We ran r²SCAN on Cu1 Lu2 Rb1 S1 Se3 (Cmcm) and found that its cell volume per atom is 24.5 Å³ per atom.
When Au5 Ba1 Ga3 (Cmcm) is calculated with r²SCAN, the N_5d(EF) of Ba in states/(eV·Ba atom) is 0.40, the N_5d(EF) of Au in states/(eV·Au atom) is 0.093, the N_4s(EF) of Ga in states/(eV·Ga atom) is 0.080 and the N_4p(EF) of Ga in states/(eV·Ga atom) is 0.49.
We ran r²SCAN on Ru1 Ti2 V3 (R-3m) and found that its ratio of absorption cross-section to particle volume for a small sphere suspended in water at wavelengths of 400 to 700 nm is 11 μm²/μm³ and its ratio of absorption cross-section to particle volume for a small sphere suspended in water at wavelengths of 700 to 1350 nm is 2.7 μm²/μm³.
We ran r²SCAN on Y10Ge3Si3 (P-62m) and found that its color coordinate L* is 73, its CIELAB a* is 3, its colour coordinate b* is -2 and its C*ab is 3.
When Ca2Sc4As3O2 (I4/mmm) is calculated with r²SCAN, the color coordinate L* is 52, the CIELAB a* is 2, the colour coordinate b* is -11 and the C*ab is 11.
When Cl7 Ta3 Te1 (P-3m1) is calculated with r²SCAN+rVV10, the shortest Ta–Cl distance is 2.42 angstrom and the shortest Ta–Te distance is 2.71 angstrom.
We ran r²SCAN+rVV10 on S5 Sn1 Y5 (C2/m) and found that its compression modulus is 70 GPa.
We ran r²SCAN on Ca13 Ir2 (P-1) and found that its cell volume per atom is 38.3 Å³ per atom.